DFT results

RPBE run on Ga2PAs (Pmc21), (110) surface, 3.4 Å film finished: electron affinity (EA) = 3.13 eV
DFT (LDA) run on BN, neutral vacant B site (Va_B) in a sheet, 32-atom cell finished: electron affinity (EA) = 6.10 eV
PBE+D3(BJ) run on BeZn2S2Te (Imm2), (010) surface, 7.8 Å film finished: electron affinity (EA) = 3.26 eV
DFT-PBEsol run on TiO2 (Pnma), (001) surface, 9.0 Å film finished: electron affinity (EA) = 4.00 eV; vs experimental value: TiO2 (phase not stated): electron affinity 4.1 eV
DFT-PBE run on (11-20) trigonal GeSi2 surface (#156), 3.9 Å film, hydrogen-capped finished: electron affinity (EA) = 2.89 eV
DFT-r2SCAN run on (0001) hexagonal InMo3Te3 surface (#176), 9.2 Å film finished: electron affinity (EA) = 4.44 eV
LAK run on (101) tetragonal ordered Na2S0.5Se0.5 surface (#123), 15.3 Å film finished: electron affinity (EA) = 1.40 eV
DFT-PBE run on (010) orthorhombic GaNbO4 surface (#65), 10.0 Å film finished: electron affinity (EA) = 5.47 eV
PBE+D4 run on (110) B2 ClK surface, 16.3 Å film finished: electron affinity (EA) = 1.31 eV; vs experimental value: ClK (Fm-3m): electron affinity 0.4 eV
DFT (LDA) run on BiSSbTe2, 2D form finished: electron affinity (EA) = 4.77 eV
DFT-r2SCAN run on CdO (Fm-3m), (001) surface, 9.4 Å film finished: electron affinity (EA) = 4.76 eV
DFT-r2SCAN run on (100) tetragonal HfO2 surface (#137), 3.6 Å film finished: electron affinity (EA) = 1.96 eV; vs experimental value: HfO2 (phase not stated): electron affinity 2.7 eV
DFT (LDA) run on ZrPtSe2Te2, sheet (remark: doubtful) finished: electron affinity (EA) = 4.78 eV
DFT-r2SCAN run on (100) orthorhombic As3B2Ga surface (#44), 7.2 Å film finished: electron affinity (EA) = 4.56 eV
PBE0@PBE run on MgZn4S5 (I-4), (100) surface, 17.1 Å film finished: electron affinity (EA) = 3.73 eV
DFT-PBEsol run on (110) O4SiZn2-II surface, 12.4 Å film finished: electron affinity (EA) = 5.52 eV
HSE06@PBE run on GaAs, (10-10) film, about 10 Å thick, with Sb for the outermost As (remark: doubtful: the step to a band edge, which was taken from another method's bands, may not hold here) finished: electron affinity (EA) = 3.60 eV
rSCAN run on (11-20) rhombohedral AlAsGaSb surface (#160), 6.3 Å film finished: electron affinity (EA) = 4.94 eV
DFT-PBEsol run on WMoSeSTe2, sheet (remark: doubtful) finished: electron affinity (EA) = 4.46 eV
DFT-PBE run on (10-10) trigonal ordered Sn0.5Ge0.5 surface (#164), 3.7 Å film, hydrogen-capped finished: electron affinity (EA) = 4.32 eV
PBE0@PBE run on monoclinic AlN2P (#12), 2D form, 2 layers finished: electron affinity (EA) = 3.38 eV
DFT-HSE06 run on Sr2NI (R-3m), (11-20) surface, 7.9 Å film finished: electron affinity (EA) = 1.63 eV
rev-vdW-DF2 run on orthorhombic O2PbSn (#74), 2D form, 2 layers finished: electron affinity (EA) = 3.00 eV
DFT-PBE run on (11-20) LiNbO3-type MgO3Si surface, 7.3 Å film finished: electron affinity (EA) = 3.15 eV